First-principles data

diamond cubic Si (space group Fd-3m), interstitial Nb, charge +1, spin 1, about C3v symmetry, nucleus: Nb with 10 Si at 2.44 to 2.81 Å, part of the defect and with the most spin
functional: r²SCAN on HSE06 geometries
remark: transition-metal guests' couplings missed their lab check; sensitive to the k-mesh; much of the isotropic part may be the PAW potential's error; the PAW potential put a test molecule's isotropic part far off; the orbital term is left out, and may be large; in a test radical the isotropic part was over 25% off the all-electron value
isotropic ⁹³Nb hyperfine coupling a: -63.3 MHz